WV₃CN₂ (space group Imm2), on the lattice of Nb3WCN2 by r2SCAN -> DOS within ~0.2 eV of EF 0.740 states/eV per atom
W2Ti (space group Cmcm) by BLYP -> DOS within ~0.2 eV of EF 0.853 states/eV per atom
Zn₆CuRuSr₂ (space group C2/m), +3% biaxial strain in the (001) plane, other dimensions held by PBEsol -> DOS within ~0.2 eV of EF 0.471 states/eV per atom, energy difference ΔE with respect to the unstrained lattice 14.52 meV atom⁻¹, average of the two in-plane principal stresses (tension taken as positive) 3.572 GPa
CuPd₃Mg₄ (space group R-3m) by PBEsol -> DOS within ~0.2 eV of EF 0.357 states/eV per atom, Hill shear modulus 29.02 GPa, E_VRH 79.15 GPa, elastic stiffness coefficient c11 162.3 GPa, elastic stiffness coefficient c12 72.43 GPa, elastic stiffness coefficient c13 55.69 GPa
In₄La₃Ge₂ (space group C2/m), -1.5% biaxial strain in the (001) plane by r2SCAN -> DOS within ~0.2 eV of EF 0.350 states/eV per atom, energy difference ΔE with respect to the unstrained lattice 6.533 meV atom⁻¹, average of the two in-plane principal stresses (tension taken as positive) -2.605 GPa
Ag₅Mg₄Sr (space group P4/mmm) by PBEsol (remark: doubtful) -> DOS within ~0.2 eV of EF 0.417 states/eV per atom
AlPtSr₂ (space group R3m), +2.4% biaxial strain in the (0001) plane by PBEsol -> DOS within ~0.2 eV of EF 0.823 states/eV per atom, average Fermi velocity 4.156 10⁵ m/s, average of the two in-plane principal stresses (tension taken as positive) 1.603 GPa
Pd₅Co₃ (space group P4/mmm), +1.5% biaxial strain in the (001) plane by LDA -> DOS within ~0.2 eV of EF 1.106 states/eV per atom, spin polarization around the Fermi energy -71.41 %, maximum atom-resolved spin moment 1.946 μ_B, E_MAE (easy axis > 0) -0.085 meV atom⁻¹, uniaxial magnetocrystalline anisotropy constant Ku (positive for easy axis) -1.055 MJ/m³, orbital magnetic moment μL of the most magnetic species 0.095 μ_B